First-principles data

SiHCl₂ on Si-terminated NiSi₂(111) with 8.7 Cl atoms per nm² preadsorbed, slab cell with a surface area of 1.15 nm²; r2SCAN+rVV10//rev-vdW-DF2 (remark: the same calculation in rev-vdW-DF2 missed its lab check on clean surfaces; the surface itself rearranges; an adsorbed state may be short-lived); formation energy referenced to gas-phase HCl, SiH₄ and H₂ -0.83 eV; weakening of adsorption relative to the clean surface (positive if weaker) 1.74 eV
adsorbed CHCHC on Al-terminated Ni₂Al₃(101̄1); rev-vdW-DF2 (remark: this method missed its lab check); formation energy referenced to gas-phase CH₄ and H₂ 3.12 eV
AlH(CH3) adsorbed on Al/Co-terminated CoAl(110) precovered with 6.6 Cl per nm², 0.91 nm² cell; RPBE//rev-vdW-DF2 (remark: the same calculation in rev-vdW-DF2 missed its lab check on clean surfaces; a bond is so stretched that an adsorbate may be little more than its pieces; an adsorbed state may be short-lived); formation energy referenced to solid aluminum and CH₄ gas -0.80 eV; weakening of adsorption relative to the clean surface (positive if weaker) 0.32 eV
CH2CHCH adsorbed on Si-terminated MnP-type RhSi(011) (axes b < a < c) precovered with 6.3 Cl per nm², 1.58 nm² cell; optB88-vdW//rev-vdW-DF2 (remark: the same calculation in rev-vdW-DF2 missed its lab check on clean surfaces); formation energy referenced to gas-phase CH₄ and H₂ 3.05 eV; weakening of adsorption relative to the clean surface (positive if weaker) 0.52 eV
a C vacancy near the interface of SiO2 on 4H-SiC(1-100), 2.0 Å into the 4H-SiC from interface 1, at a site bonded to 4 Si, Fermi level at the VBM of 4H-SiC, against graphite; DFT (r2SCAN) (remark: one site in one model; not checked against measurements); formation energy, charge state 0 4.74 eV; formation energy, charge state -1 7.18 eV; formation energy, charge state -2 9.70 eV
Zr(CH3O)(MeCp)2(CH2) adsorbed on Si-terminated ZrSi2(021) (axes c < a < b); r2SCAN+rVV10//rev-vdW-DF2 (remark: the same calculation in rev-vdW-DF2 missed its lab check); formation energy (reference phases: Zr(s), CH₄(g), H₂O(g), H₂(g)) 10.86 eV
Cu(hfac) adsorbed on Al/Cu-terminated θ-CuAl2(101), hfac: hexafluoroacetylacetonate; optB88-vdW//rev-vdW-DF2 (remark: the same calculation in rev-vdW-DF2 missed its lab check); ΔE_form, energy zero set by solid Cu and H₂O, CH₄, HF and H₂ gases 7.21 eV
F_i in a-In-Ga-O (In:Ga = 1:1), site where it relaxes to a fluoride ion in the -1 charge state, d(F–In) = 2.18, 2.23, 2.28 Å, E_F = E_C, μ_F = ½E(F₂); HISS (remark: a learned potential made the glass; not checked against measurements; one site in one model); formation energy of the defect in the -1 charge state -3.25 eV
interstitial F near the interface of amorphous HfO2 on amorphous InGa3Zn2O8, 5.4 Å into the amorphous InGa3Zn2O8 from interface 1, bonded to 1 Ga at charge +1, bonded to 2 Zn at charge -1, Fermi level at the VBM of amorphous InGa3Zn2O8, against F2 molecules; DFT (r2SCAN) (remark: one site in one model; not checked against measurements); formation energy, charge state 0 -0.88 eV; formation energy, charge state -1 -0.87 eV
CH₂CCC on the Co/Si-terminated (110) surface of CoSi₂; optB88-vdW//rev-vdW-DF2 (remark: the same calculation in rev-vdW-DF2 missed its lab check); formation energy referenced to gas-phase CH₄ and H₂ 5.50 eV
CH₃C(CH₂)C(CH₃)CH₃ on the Al/Ru-terminated (110) surface of RuAl; optB88-vdW//rev-vdW-DF2 (remark: the same calculation in rev-vdW-DF2 missed its lab check); formation energy referenced to gas-phase CH₄ and H₂ 3.45 eV
Cu substituting for Ga near the a-Al₂O₃/a-InGa₃Zn₂O₈ interface, 0.4 Å into the amorphous InGa3Zn2O8 from interface 1, at a site bonded to 4 O, Fermi level at the VBM of amorphous InGa3Zn2O8, against fcc Cu and α-Ga; hybrid DFT (HSE06) (remark: one site in one model; a hybrid's energy for a metal is a doubtful reference; not checked against measurements); formation energy, charge state 0 4.63 eV; formation energy, charge state -1 5.91 eV